- interstitial N in the subsurface of Si-terminated NiSi2(111), N coverage 5.9 atoms/nm² (3 per cell), most weakly bound atom at its most stable site 2.58–5.16 Å below the surface, the rest staying adsorbed: rev-vdW-DF2 (remark: the layer reconstructs the surface, and other reconstructions may be lower; a whole plane shifted sideways, so it may depend on the slab's size) frozen-host frequency of the lowest-lying of the three vibrational modes of the nitrogen atom 409 cm-1, N vibrational frequency (second highest of three modes, frozen lattice) 610 cm-1, N local vibrational mode (LVM) frequency, highest of three, host frozen 732 cm-1